Computed values

r²SCAN+U gives Mn1 O7 P2 (P21, #4) (element: O) an O vacancy formation energy E_vac at the surface of 0.40 eV.
r2SCAN meta-GGA gives Sr3Ca3CuNi4O15 (P1) (element: O) an O vacancy formation energy E_vac at the surface of 0.19 eV.
r2SCAN meta-GGA predicts that Mo1 O6 Sr3 (P1, #1) (element: O) has an O vacancy formation energy E_vac at the surface of 3.14 eV.
r²SCAN+U gives Co2TeO6 (P-31m) an O vacancy formation energy E_vac at the surface of 0.22 eV.
r2SCAN meta-GGA predicts that Bi1 O32 Sr12 V7 (P1, #1) (element: O) has an O vacancy formation energy E_vac at the surface of 0.58 eV.
r²SCAN+U gives PbV2O7 (P63/m) (element: O) an O vacancy formation energy E_vac at the surface of 1.52 eV.
r2SCAN meta-GGA gives Mg1 O4 V1 Zn1 (Imma, #74) (element: O) an O vacancy formation energy E_vac at the surface of 3.88 eV.
r²SCAN+U gives Mg3 O10 W2 (Pbcn, #60) (element: O) an O vacancy formation energy E_vac at the surface of -0.61 eV.
r²SCAN+U gives Ni1 O8 Tc2 (P-3, #147) (element: O) an O vacancy formation energy E_vac at the surface of 3.46 eV.
r2SCAN meta-GGA gives La1 Nb7 O19 (P321, #150) an O vacancy formation energy E_vac at the surface of 4.14 eV.
r²SCAN+U predicts that Bi1 Fe1 O4 (P2/c, #13) (element: O) has an O vacancy formation energy E_vac at the surface of 0.42 eV.
r²SCAN+U gives Cr1 Li1 O4 V1 (Imma, #74) (element: O) an O vacancy formation energy E_vac at the surface of 4.14 eV.